DFT results

Formula, Case, Method, Remark, Change in the mean O 1s − In 3d binding energy difference relative to crystalline In2O3 [eV], Change in the average O 1s − Ga 2p binding energy difference relative to crystalline β-Ga2O3 [eV], Change in the mean O 1s − Zn 2p binding energy difference relative to crystalline ZnO [eV]
amorphous In-Ga-Zn oxide (In:Ga:Zn = 2:2:1), "defect-free, quenched sample 4", r2SCAN ΔSCF, such values missed their lab check; a learned potential made the glass, 0.12, -0.23, -0.36